DFT results

Ti3Ni2Pd2As4 [Pm] by DFT-r2SCAN → bulk modulus B_0 144 GPa
YPtGe2 [Immm] by DFT-r2SCAN → average Bader charge of Y 1.75 e, average Bader charge of Pt -1.39 e, average Bader charge of Ge -0.18 e
Li3AgPu2Se6 [C2/m] by DFT-r2SCAN → volume 22.9 Å3/atom
La2Pd9Ga [Cmmm] by DFT-r2SCAN → volume 18.3 Å3/atom
chloromenite (Cu9O2(SeO3)4Cl6) by DFT-r2SCAN → density 4.16 g/cc
WFeSi [Pnma] by DFT-r2SCAN → total DOS at the Fermi energy calculated with SOC 0.67 per eV per atom, cohesive energy E_c including the spin-orbit interaction 5.77 eV atom⁻¹
strontium indate [Fd-3m] by DFT-r2SCAN → bulk modulus B_0 129 GPa
Ta2IrSe6 [C2/m] by r²SCAN+rVV10 → second-order elastic constant C44 36.2 GPa, second-order elastic constant C55 33.4 GPa, second-order elastic constant C66 25.0 GPa, second-order elastic constant C15 11.8 GPa, second-order elastic constant C25 8.6 GPa, second-order elastic constant C35 29.4 GPa
C38H34N6O2 [P-1] by r²SCAN+rVV10 → principal component of the electric field gradient at the oxygen site -16.8 ×10²¹ V/m², quadrupole asymmetry parameter for oxygen 0.94, modulus of the oxygen nuclear quadrupole coupling e²Qq/h 10.4 MHz, highest O NQR frequency 2.78 MHz
ZrWMo14 [Cmmm] by DFT-r2SCAN → closest Mo–Mo contact distance 2.69 Å, minimum W–Mo interatomic distance 2.75 Å, minimum Zr–Mo interatomic distance 2.75 Å
SrYPuO6 [P-31c] by r²SCAN+U → minimum Pu–O interatomic distance 2.00 Å, minimum Y–O interatomic distance 2.26 Å, minimum Sr–O interatomic distance 2.56 Å
Ni5IrGa6 [C2/m] by DFT-r2SCAN → minimum Ni–Ga interatomic distance 2.47 Å, minimum Ir–Ga interatomic distance 2.56 Å
TiFe4P2 [P4_2/mnm] by DFT-r2SCAN → reflectance at 450 nm 52 %, reflectance at 550 nm 53 %, reflectance at 633 nm 55 %, reflectance at 650 nm 55 %
Cu3Sb(PO4)4 [Pm] by r²SCAN shifted to the HSE06 gap → refractive index at 589 nm for light polarized at 39° to a 1.63, real part of the refractive index at 589 nm with the electric field 40° off the b axis 2.08, refractive index (589 nm, 4° from c) 2.20
Cs2CaEuSb2 [P-4m2] by r²SCAN+rVV10 → m_n* parallel to the (001) plane 0.51 mₑ, conduction-band effective mass along c 0.61 mₑ
YRh2Al9 [I4_1/amd] by DFT-r2SCAN → shear modulus μ 50.3 GPa, tensile modulus 132 GPa, Poisson's ratio 0.31, density 4.57 g/cc, bulk modulus (K) 119 GPa, universal anisotropy index A^U 0.08
SrCd4O5 [I4/m] by DFT-r2SCAN → formation energy per atom -1.60 eV atom⁻¹
perovskite SrOsO3 [Pnma] by DFT-r2SCAN → formation energy per atom -1.94 eV atom⁻¹
Cu2HfIn [Fm-3m] by DFT-r2SCAN → plasma frequency ω_p 5.65 eV, Fermi-surface rms average of v_F 8.12 ×10⁵ m/s, ρ_0λ product 12.5 ×10⁻¹⁶ Ω m²
Ag2HgSiS4 [I-42m] by GW (G₀W₀@r²SCAN) → theoretical minimum vertical gap between the valence and conduction bands 1.74 eV, Z(VBM) 0.76, QP renormalization factor Z_CBM 0.79, theoretical band gap in the presence of spin-orbit coupling 1.58 eV, theoretical E_g^dir (with SOC) 1.71 eV
AgMnF6 [P-1] by r²SCAN+U → bulk modulus B_0 34 GPa
YbGa [Pm-3m] by DFT-r2SCAN → 5d orbital population per Yb atom (occupied states) 1.8, occupied Yb 5d band center relative to the Fermi level -3.13 eV, 4f orbital population per Yb atom (occupied states) 13.7, occupied Yb 4f band center relative to the Fermi level -0.39 eV, 4s orbital population per Ga atom (occupied states) 1.0, occupied Ga 4s band center relative to the Fermi level -6.20 eV
Fe(NH3)2C2O4 [C2/c] by r²SCAN+U+rVV10 → 2p orbital population per N atom (occupied states) 4.4, occupied N 2p band centre relative to the VBM -6.29 eV, 1s orbital population per H atom (occupied states) 0.4, occupied H 1s band centre relative to the VBM -7.68 eV
Hf3Ni2Pd2As4 [Pm] by DFT-r2SCAN → plasma frequency ω_p 0.99 eV, Fermi-surface rms average of v_F 2.92 ×10⁵ m/s, ρ_0λ product 154 ×10⁻¹⁶ Ω m², minimum plasma frequency 0.78 eV, largest intraband plasma frequency 1.16 eV, ρλ product along the best axis 105 ×10⁻¹⁶ Ω m²